Task: estimate the PBEsol result for the (001) surface of BaAuGa2 (Cmcm) (7.2 Å film).
Answer: calculated energy band gap 0.00 eV

Q: What does LDA give for PbBiHgHf6 (P-6)?
A: The calculated energy band gap is 0.00 eV.